DFT results

Within DFT-PBEsol, Ba$_{2}$UCoO$_{6}$ [Fm$\bar{3}$m] (remark: doubtful) is found to have a density of states within about 0.2 eV of the Fermi level of 0.557 states/eV per atom and a spin polarisation near the Fermi level of -97.45 %.

Within DFT (LDA), Te2Se [P-3m1] (remark: doubtful) is found to have a density of states within about 0.2 eV of the Fermi level of 0.315 states/eV per atom.

SrNiZnSi [R3m] was studied in DFT-PBEsol, where its density of states within about 0.2 eV of the Fermi level equals 0.551 states/eV per atom and its mean Fermi velocity equals 4.777 10⁵ m/s.

Within optB88-vdW, NbSn$_{2}$Te$_{3}$SSe$_{2}$ [Cm] is found to have a density of states within about 0.2 eV of the Fermi level of 0.483 states/eV per atom.

Within DFT (r2SCAN), Mo2IrCo5 [Amm2] (+0.75% shear strain between [010] and [100]) is found to have a density of states within about 0.2 eV of the Fermi level of 0.577 states/eV per atom, a spin polarisation near the Fermi level of 17.11 %, a largest spin moment on one atom of 1.145 μB, an energy relative to the unstrained cell of 0.233 meV/atom and a shear stress of 0.821 GPa.

AuLa3N3 [P4/mmm] was studied in rSCAN, where its density of states within about 0.2 eV of the Fermi level equals 0.255 states/eV per atom.

WMo2Ru3 [P-6m2] was studied in DFT-PBEsol, where its density of states within about 0.2 eV of the Fermi level equals 0.878 states/eV per atom.

Nb$_{2}$Cu [P6$_{3}$/mmc] was studied in DFT (r2SCAN), where its density of states within about 0.2 eV of the Fermi level equals 0.857 states/eV per atom.

BaAg$_{2}$ [P6/mmm] was studied in MS2, where its density of states within about 0.2 eV of the Fermi level equals 0.424 states/eV per atom and its mean Fermi velocity equals 5.771 10⁵ m/s.

MgHg2S3 [P-3m1] was studied in LAK (remark: doubtful: the average over energy may be far from the value at the Fermi level itself, and can even change the other way), where its density of states within about 0.2 eV of the Fermi level equals 0.208 states/eV per atom.

Mn$_{2}$PdNiSb$_{2}$ [R3m] ((0001) biaxial strain, ε$_{∥}$ = +2%, ε$_{⊥}$ = 0) was studied in DFT (r2SCAN), where its density of states within about 0.2 eV of the Fermi level equals 0.315 states/eV per atom, its spin polarisation near the Fermi level equals 39.51 % and its largest spin moment on one atom equals 4.098 μB.

Sb$_{2}$InSn [P4/mmm] was studied in HISS (remark: doubtful: the k-mesh, or the interpolation on it, may be too coarse), where its density of states within about 0.2 eV of the Fermi level equals 0.439 states/eV per atom and its mean Fermi velocity equals 9.292 10⁵ m/s.

MnCoPtAl [F$\bar{4}$3m] (-0.5% (110) biaxial strain) was studied in TPSS, where its density of states within about 0.2 eV of the Fermi level equals 0.206 states/eV per atom, its mean Fermi velocity equals 7.762 10⁵ m/s, its spin polarisation near the Fermi level equals 94.46 % and its largest spin moment on one atom equals 3.447 μB.

CuAgF$_{2}$ [Pmma] was studied in vdW-DF3-opt2, where its density of states within about 0.2 eV of the Fermi level equals 0.771 states/eV per atom.

LiCa$_{2}$RuO$_{6}$ [I4/m] was studied in OFR2, where its density of states within about 0.2 eV of the Fermi level equals 0.366 states/eV per atom, its spin polarisation near the Fermi level equals 75.25 % and its largest spin moment on one atom equals 0.618 μB.

Within DFT-PBEsol, Gd$_{3}$NiAl$_{3}$Ge$_{2}$ [P$\bar{6}$2m] is found to have a density of states within about 0.2 eV of the Fermi level of 0.567 states/eV per atom, a spin polarisation near the Fermi level of -7.34 % and a largest spin moment on one atom of 6.815 μB.